| compound | symmetry | method | net moment [μB per atom] |
|---|---|---|---|
| VSnS4 | Imma | DFT-LDA | 0.14 |